Simulation summary

1. Al8Pd3Y3 (space group C2/m, no. 12): r2SCAN meta-GGA interband ε2 (0.5 eV) 61, interband ε2 (0.75 eV) 48, interband ε2 (1 eV) 42, interband ε2 (1.25 eV) 35, interband ε2 (1.5 eV) 28, interband ε2 (2 eV) 21
2. Au2Ga3Zr2 (space group Cmcm, no. 63): r2SCAN meta-GGA interband ε2 (0.5 eV) 50, interband ε2 (0.75 eV) 36, interband ε2 (1 eV) 35, interband ε2 (1.25 eV) 39, interband ε2 (1.5 eV) 35, interband ε2 (2 eV) 28
3. Nb8Au (space group I4/mmm): r2SCAN meta-GGA interband ε2 (3 eV) 18, interband ε2 (5 eV) 14
4. AlCuRhSc (space group F-43m, no. 216): r2SCAN meta-GGA interband ε2 (3 eV) 13, interband ε2 (5 eV) 13
5. Ag2BaSe4Te (space group I222, no. 23): r²SCAN+rVV10 interband ε2 (3 eV) 10, interband ε2 (5 eV) 6.7
6. CaGeLa2N (space group P4/mmm, no. 123): r2SCAN meta-GGA interband ε2 (0.5 eV) 16, interband ε2 (0.75 eV) 12, interband ε2 (1 eV) 9.3, interband ε2 (1.25 eV) 6.9, interband ε2 (1.5 eV) 7.1, interband ε2 (2 eV) 11
7. ZrCuAu (space group P-6m2): r2SCAN meta-GGA interband ε2 (0.5 eV) 50, interband ε2 (0.75 eV) 44, interband ε2 (1 eV) 36, interband ε2 (1.25 eV) 46, interband ε2 (1.5 eV) 33, interband ε2 (2 eV) 22
8. Ag6LaSi2 (space group P4/mmm, no. 123): r2SCAN meta-GGA interband ε2 (3 eV) 8.0, interband ε2 (5 eV) 5.8
9. Ba4PtSi3 (space group Pmm2, no. 25): r2SCAN meta-GGA interband ε2 (0.5 eV) 24, interband ε2 (0.75 eV) 22, interband ε2 (1 eV) 21, interband ε2 (1.25 eV) 13, interband ε2 (1.5 eV) 11, interband ε2 (2 eV) 11
10. Cu2Pd3Zn4 (space group C2/m, no. 12): r2SCAN meta-GGA interband ε2 (0.5 eV) 61, interband ε2 (0.75 eV) 22, interband ε2 (1 eV) 18, interband ε2 (1.25 eV) 20, interband ε2 (1.5 eV) 11, interband ε2 (2 eV) 7.7
11. P4SeY5 (space group Immm, no. 71): r2SCAN meta-GGA interband ε2 (0.5 eV) 13, interband ε2 (0.75 eV) 2.5, interband ε2 (1 eV) 0.97, interband ε2 (1.25 eV) 0.56, interband ε2 (1.5 eV) 0.63, interband ε2 (2 eV) 5.8
12. AlMg14O16Zn (space group Pmmm, no. 47): r2SCAN meta-GGA interband ε2 (0.5 eV) 0.00, interband ε2 (0.75 eV) 0.00, interband ε2 (1 eV) 0.00, interband ε2 (1.25 eV) 0.00, interband ε2 (1.5 eV) 1.2, interband ε2 (2 eV) 1.7
13. IrSi3Tb (space group I4mm, no. 107): r2SCAN meta-GGA interband ε2 (3 eV) 18, interband ε2 (5 eV) 8.1
14. CuMgZn (space group P-4m2, no. 115): r2SCAN meta-GGA interband ε2 (3 eV) 12, interband ε2 (5 eV) 3.4
15. PdScZr2 (space group I4/mmm, no. 139): r2SCAN meta-GGA interband ε2 (3 eV) 11, interband ε2 (5 eV) 9.2
16. Al3Cu12Zn (space group P4/mmm, no. 123): r2SCAN meta-GGA interband ε2 (0.5 eV) 53, interband ε2 (0.75 eV) 15, interband ε2 (1 eV) 6.3, interband ε2 (1.25 eV) 3.6, interband ε2 (1.5 eV) 2.3, interband ε2 (2 eV) 1.7